With DFT-r2SCAN, we obtain for tetragonal NiFeTa2Ge2 (I-42d) a calculated smallest direct gap of 1.23 eV.
Calculations on hexagonal SrO (P63/mmc) with DFT-HSE06 yield a calculated smallest direct gap of 4.85 eV, a calculated electronic band gap Eg with SOC included of 4.70 eV, a crystallographic density Dx of 5.05 g/cm^3 and an energy above the convex hull of competing phases of 34 meV atom⁻¹. When SrO (Fm-3m) is measured, the band gap is 5.7 eV. When SrO (NaCl type, Fm-3m) is measured, the smallest direct gap is 5.79 eV (single crystal, 2 K, direct gap at X point). When SrO (cubic, Fm-3m) is measured, the density is 4.99 g/cm³ (single crystal, 300 K).